## MnPd$_7$Ge$_2$ (space group #139)
Meep, on r²SCAN results
image contrast of the mask's dense lines: 95.0 %
mask's best-focus shift between two pitches: 10.3 nm

## MnV2O5 (space group Cmcm), gap: HSE06, wavelength: 193, period: 100, width: 30, height: 200
Meep, on r²SCAN+U with the gap of HSE06 results
wire-grid polarisation extinction ratio for 193 nm light: 45.5 dB
193 nm transmittance as a wire-grid polarizer: 19 %

## kagome-staircase Ni$_3$V$_2$O$_8$(110) slab
DFT (r2SCAN) results
surface energy γ: 1.1 J/m^2

## CdTi(BO$_3$)$_2$ (space group #148)
hybrid DFT (HSE06) results
formation energy from the elements: -2.5 eV/atom

## Ni$_{12}$Pt$_3$Al (space group #123)
DFT (r2SCAN) results
shear modulus G: 93 GPa
Young's modulus of elasticity: 243 GPa

## Fe$_8$Si (space group #139)
Meep, on r²SCAN results
image contrast of the mask's dense lines: 95.6 %
mask's best-focus shift between two pitches: 8.3 nm

## Ta$_7$W$_5$ (space group #65)
DFT (r2SCAN) results
crystal density: 17.80 g cm⁻³
energy above the convex hull of competing phases: 26 meV atom⁻¹
cohesion energy: 8.00 eV/atom
Fermi-level density of states: 0.80 per eV per atom

## chalcopyrite CdSnSb$_2$
DFT (r2SCAN) results
magnetic moment: 0.0 Bohr magnetons per atom

## ZnIn2SiN4 (space group I-42m), (112) surface
DFT (r2SCAN) results
remark: may be polar
surface energy γ: 2.2 J/m^2

## wurtzite CdS (space group P63mc)
DFT (r2SCAN) results
hole effective mass in the heaviest direction: 1.46 m0
splitting between the top two valence bands at the VBM: 0.00 eV
minimum energy spacing between the highest and second-highest valence bands near the band edge: 0.00 eV
absolute VBM offset between spin channels: 0.00 eV
measured: hole mass = 0.8 m_e (300 K)

## CdZn3Se4 (space group P-43m)
a calculation of effective masses (r²SCAN on HSE06's structure, without spin-orbit coupling) results
splitting between the spin-up and spin-down conduction band minima: 0.00 eV
splitting between the lowest and next conduction bands at the conduction band minimum: 1.92 eV
minimum energy spacing between the highest and second-highest valence bands near the band edge: 0.00 eV
hole effective mass in the lightest direction: 0.76 m0
hole effective mass in the heaviest direction: 0.76 m0
absolute VBM offset between spin channels: 0.00 eV

## ZrTiAs$_2$(10$\bar{1}$1) slab (space group #186)
DFT (r2SCAN) results
surface energy γ: 1.3 J/m^2

## ordered BeSn0.5Si0.5Sb2 (space group #82)
DFT (r2SCAN) results
crystal density: 5.13 g cm⁻³
energy above the convex hull of competing phases: 29 meV atom⁻¹
cohesion energy: 3.21 eV/atom

## RbCu$_4$Se$_3$ (space group #123)
r²SCAN+rVV10 results
shear modulus G: 18 GPa
Young's modulus of elasticity: 49 GPa

## MgCdSeS (space group #156)
strained cells' levels (r²SCAN, without spin-orbit coupling) results
conduction-band deformation potential: 3.3 eV

## Hf5N2 (space group C2/c)
Meep, on r²SCAN results
wire-grid polarisation extinction ratio for 365 nm light: 24.3 dB
365 nm transmittance as a wire-grid polarizer: 65 %

## ZnInAsTe (space group #24)
DFT (r2SCAN) results
compression modulus: 52 GPa

## Y$_2$IrGe (space group #38), spin-orbit: if heavy
the Boltzmann equation for a metal (on r²SCAN's electron-phonon coupling, with PBEsol's spin-orbit correction) results
phonon-limited electrical resistivity at 300 K (r2SCAN, including any spin-orbit correction): 71.46 μΩ cm
lowest principal value of ρ$_e$-ph at 300 K from r2SCAN with any correction for spin-orbit interaction: 49.64 μΩ cm
resistivity anisotropy ρ$_{max}$/ρ$_{min}$ (r2SCAN, with any spin-orbit correction): 4.02
electronic mean free path ℓ at T = 300 K from r²SCAN, with any spin–orbit coupling correction included: 3.6 nm
Drude relaxation time at 300 K (r2SCAN, with any spin-orbit correction): 7.7 fs
electrical resistivity of a square nanowire 8 nm wide at 300 K (r2SCAN, with any SOC correction): 66.4 μΩ cm

## CdAlSbTe (space group #160)
Boltzmann equation in r²SCAN results
off-diagonal fraction κ$_{OD}$/κ$_L$ at 300 K (BTE, r2SCAN): 0.50 %
κ$_L$ anisotropy (max/min) at 300 K from the r²SCAN phonon BTE: 1.40
smallest principal value of the lattice thermal conductivity tensor at 300 K from the Boltzmann transport equation with r²SCAN: 7.00 W/m·K
r2SCAN BTE mode-averaged phonon linewidth normalized by frequency at 300 K: 0.86 %
avg. lattice thermal conductivity (LTC) at 300 K with the r2SCAN meta-GGA: 8.86 W/m·K

## Sr$_3$Ga$_4$O$_9$(221) slab (space group #35)
DFT (r2SCAN) results
surface energy γ: 1.2 J/m^2

## B2 YAg
DFT (r2SCAN) results
shear modulus G: 31 GPa
Young's modulus of elasticity: 80 GPa

## CaB2C6 (space group Amm2)
r²SCAN+rVV10 results
crystal density: 2.17 g cm⁻³
energy above the convex hull of competing phases: 55 meV atom⁻¹
cohesion energy: 6.98 eV/atom

## CdSiAsP (space group #24)
r²SCAN+rVV10 results
shear modulus G: 38 GPa
Young's modulus of elasticity: 98 GPa

## CuIn$_5$Se$_4$S$_4$ (space group #5), temperature: 300
DFT (r2SCAN) results
κ$_L$ along the highest-κ direction at 300 K (r2SCAN, BTE): 4.66 W/m·K
lattice contribution to the thermal conductivity at 300 K (directional average, single isotope per element, r2SCAN + BTE): 4.04 W/m·K
four-phonon scattering rate of heat-carrying phonons normalized to their total rate at 300 K (Boltzmann equation, r2SCAN functional): 17.4 %
thermal-conductivity-weighted median phonon mean free path at 300 K from r2SCAN BTE calculations: 69.4 nm
BTE-calculated LTC along the a axis at 300 K using r2SCAN: 3.66 W/m·K
κ$_{lat}$,b (300 K, BTE, r2SCAN): 4.66 W/m·K